- ordered In$_{0.5}$Ga$_{0.5}$Bi in P3m1, trigonal: DFT (r2SCAN) electronic density of states near the Fermi level (within about 0.2 eV) 0.060 states/eV per atom
- CH$_{3}$SiNO in Pnma, orthorhombic, (001) plane strained biaxially by +1%: rVV10 energy relative to the unstrained structure 0.111 meV atom⁻¹, avg. in-plane stress (+ = tension) 0.173 GPa